Task: estimate the r2SCAN+rVV10 result for Be₂CaSrO₄ in Pc.
Answer: theoretical density 4.00 g/cm³ and cohesion energy 5.97 eV/atom

Q: What does r2SCAN give for AlInTe₂ in I4/mcm?
A: The theoretical density is 5.27 g/cm³, the formation energy ΔE_cp relative to the most competing phases is 9 meV/atom and the cohesion energy is 3.10 eV/atom.

Q: What does r2SCAN give for CuLa₃ON₂ in P4/mmm?
A: The theoretical density is 7.20 g/cm³, the formation energy ΔE_cp relative to the most competing phases is 103 meV/atom, the cohesion energy is 5.72 eV/atom and the density of states at the Fermi level is 0.35 per eV per atom.

Task: estimate the r2SCAN+rVV10 result for Ba₂KPCl₂ in P6₃/mmc.
Answer: theoretical density 3.38 g/cm³, formation energy ΔE_cp relative to the most competing phases 25 meV/atom and cohesion energy 3.99 eV/atom

Task: estimate the PBEsol result for IrNiCa in Imma.
Answer: theoretical density 10.03 g/cm³, formation energy ΔE_cp relative to the most competing phases 21 meV/atom and density of states at the Fermi level 0.73 per eV per atom

Task: estimate the r2SCAN result for AlGa₂Pt₂ in P3̄m1.
Answer: theoretical density 11.44 g/cm³, formation energy ΔE_cp relative to the most competing phases 28 meV/atom, cohesion energy 4.92 eV/atom and density of states at the Fermi level 0.18 per eV per atom

Q: What does r2SCAN give for Al₅LiTe₈ in P4̄2m?
A: The theoretical density is 4.34 g/cm³, the formation energy ΔE_cp relative to the most competing phases is 19 meV/atom and the cohesion energy is 3.32 eV/atom.

Q: What does r2SCAN give for LiKO in P4/nmm?
A: The theoretical density is 2.65 g/cm³, the formation energy ΔE_cp relative to the most competing phases is 18 meV/atom and the cohesion energy is 3.31 eV/atom.